Simulation summary

DFT-r2SCAN gives tetragonal NaYZn2F8 (I422) a ΔH_f of -3.25 eV/atom. r²SCAN+rVV10 predicts that tetragonal In2GeSe (I-42d) has a shear modulus G of 22 GPa and an E of 57 GPa. derived from diffusion Monte Carlo on cohesion (with LDA's fixed nodes) and from the RPA on formation and cohesion (on r²SCAN's orbitals) gives cubic Ba2CaSeO6 (Fm-3m) a cohesive-energy deficit in the random-phase approximation (RPA) of 0.20 eV/atom. DFT-r2SCAN gives Fe6Al2B (P-62m) a K_0 of 153 GPa.